formula  space group  method  result
In2Zn2YLa  No. 164  r2SCAN  abs(C_Q) for In 124 MHz; highest nuclear quadrupole resonance frequency of indium 20.7 MHz
LiGaC2O6  No. 148  r2SCAN  abs(C_Q) for Ga 1.67 MHz; highest nuclear quadrupole resonance frequency of gallium 0.837 MHz; electric field gradient (EFG) V_zz at carbon nuclei 3.01 ×10²¹ V/m²; C quadrupolar asymmetry parameter η_Q 0.00; electric field gradient (EFG) V_zz at oxygen nuclei 12.7 ×10²¹ V/m²; O quadrupolar asymmetry parameter η_Q 0.92
Zn3Cu2Pd  No. 123  r2SCAN  abs(C_Q) for Cu 1.91 MHz; highest nuclear quadrupole resonance frequency of copper 0.956 MHz
Zn2Cu15Sr2  No. 166  r2SCAN  abs(C_Q) for Zn 8.00 MHz; highest nuclear quadrupole resonance frequency of zinc 2.40 MHz
Zn4Pt13La6  No. 229  r2SCAN  abs(C_Q) for Zn 31.3 MHz; highest nuclear quadrupole resonance frequency of zinc 9.39 MHz
InRbGeTe3  No. 63  r²SCAN+rVV10  abs(C_Q) for In 140 MHz; highest nuclear quadrupole resonance frequency of indium 22.8 MHz; electric field gradient (EFG) V_zz at germanium nuclei 2.53 ×10²¹ V/m²; Ge quadrupolar asymmetry parameter η_Q 0.16; abs(C_Q) for Ge 12.0 MHz; highest nuclear quadrupole resonance frequency of germanium 1.99 MHz
NiAsF  No. 4  r2SCAN  abs(C_Q) for As 137 MHz; highest nuclear quadrupole resonance frequency of arsenic 78.1 MHz; electric field gradient (EFG) V_zz at fluorine nuclei -9.52 ×10²¹ V/m²; F quadrupolar asymmetry parameter η_Q 0.27
Cu2LaBaSi2  No. 164  r2SCAN  abs(C_Q) for La 19.7 MHz; highest nuclear quadrupole resonance frequency of lanthanum 4.22 MHz; electric field gradient (EFG) V_zz at copper nuclei 6.53 ×10²¹ V/m²; Cu quadrupolar asymmetry parameter η_Q 0.00; abs(C_Q) for Cu 34.7 MHz; highest nuclear quadrupole resonance frequency of copper 17.4 MHz